crystal; case; functional; remark; Marcus capture barrier (electron capture at charge 0) [eV]
monoclinic hafnium dioxide; substitutional Li impurity at the Hf site (LiHf), net spin 1 μB at charge 0 and 0 μB at charge -1; r2SCAN meta-GGA; "from an extrapolated curve; such barriers missed their lab check, and real ones can be far lower"; 1.39